First-principles data

formula, theory, remark, "ETS − EIS, with the adsorbed reactant as initial state [eV]", energy of the activated complex relative to the reactant in the gas phase [eV]
surface reaction CH₃NCH₂_ads → CH₃N_ads + CH₂_ads at the Ni/Si-terminated (111) surface of NiSi, r2SCAN+rVV10//rev-vdW-DF2, the same calculation in rev-vdW-DF2 missed its lab check, 1.18, -1.58